Simulation summary

Ir₅Al₆ (space group Immm, No. 71) was studied in GGA-PBEsol, where its theoretical band gap equals 0.00 eV. a (11-20)-oriented Ag₃Cu surface (space group P-6m2, No. 187) (film thickness 7.0 Å) was studied in HSE, where its theoretical band gap equals 0.00 eV. Ca2Ir4ZnP3 (space group P-4m2) was studied in r²SCAN, where its density of states within about 0.4 eV of the Fermi level equals 0.369 states/eV per atom. Within r²SCAN, YNi₂CuGa₄ (space group R-3m, No. 166) is found to have a volume of 15.3 Å³ per atom. Within r²SCAN+D3(BJ), a Sb dopant on a S site (next to 2 In and 1 Sc) in ScInS₃ (space group Cc, No. 9) (1 out of 18) is found to have a net spin moment of the cell of 1 μB and a largest spin moment on one atom of 0.349 μB. A Se dopant on a P site (9-fold site) in YbRh₆P₄ (space group P3, No. 143) (1 out of 12) was studied in r²SCAN+SOC (remark: doubtful: it includes the strain energy of another functional's geometry), where its substitution energy equals 2.13 eV. A freestanding sheet of ordered GaSe₀.₅S₀.₅ (space group Pmn2₁, No. 31) (1-layer slab) was studied in sX-LDA, where its theoretical band gap equals 2.60 eV. Within HSE, a (0 1 0)-oriented ordered Si₀.₅Sn₀.₅ surface (space group Pnnm, No. 58) (12.7 Å layer with hydrogen surface passivation) is found to have a distance between the film's outermost nuclei other than H of 10.60 Å and a shortest distance between two atoms other than H of 2.341 Å. Within mBEEF, a vanadium dopant on a Ti site in ilmenite nickel titanium oxide (1 out of 8) (remark: not the ground state; doubtful: the run may have ended in a false, metastable or unconverged electronic or spin state) is found to have a net spin moment of the cell of 17 μB. LaPd₄In₂ (space group I4/mmm, No. 139) was studied in optB88-vdW (remark: doubtful: it includes the strain energy of another functional's geometry), where its energy of formation equals -0.66 eV per atom. Within PBEsol+D3, barium pyroselenite (space group C2/c, No. 15) (remark: doubtful) is found to have a mean electron mass of 1.27 electron masses. Na2ZnSiSe4 (space group I-4) was studied in DFT-LDA, where its hole mass (harmonic mean over directions) equals 0.483 m_e.